Simulation summary

Crystal, Symmetry, System, Functional, Calculated energy band gap [eV]
Rb2Ag2ZrSe4, C222, at 2 GPa, HSE06, 2.6
C4N5Se3, P-1, (001)-plane biaxial strain: +1%, r²SCAN+rVV10, 0.0